HSE06 hybrid DFT predicts that a Ge dangling bond (backed by three Ge) near the interface of GeO2 on Ge(110) (0.9 Å into the Ge from interface 1) (remark: one site in one model; one charge is only metastable; this method failed its lab check on Si and SiC) has a charge transition level above the Ge VBM for +1 → 0, at the fixed geometry of the initial charge state of 0.08 eV, an E_relax after vertical transition (+1 → 0) of 0.31 eV and a total mass-weighted displacement, +1/0 of 4.4 amu^½ Å.